First-principles data

polar orthorhombic HfO2 in Pca21, no. 29, H_i-Y_Hf associate, charge +1, spin 1/2, about C1 symmetry, nucleus: Hf with 7 O at 2.03 to 2.31 Å, 4.53 Å from the atom with the most spin by r²SCAN on HSE06 geometries (remark: the electron may be partly the host's own; the isotropic part lacks core polarization) -> isotropic ¹⁷⁷Hf hyperfine coupling a 0.96 MHz, axial ¹⁷⁷Hf hyperfine coupling b (A∥ = a + 2b) 2.31 MHz
alpha-quartz SiO2 in P3221, Al on Si's site next to Hf on Si's site, charge 0, spin 1/2, about C1 symmetry, nucleus: Hf with 4 O at 1.90 to 2.01 Å, part of the defect, 2.01 Å from the atom with the most spin by r²SCAN on HSE06 geometries (remark: HSE06, which gave the structure, may spread the hole too far; the isotropic part lacks core polarization) -> isotropic ¹⁷⁷Hf hyperfine coupling a -19.9 MHz, axial ¹⁷⁷Hf hyperfine coupling b (A∥ = a + 2b) 5.25 MHz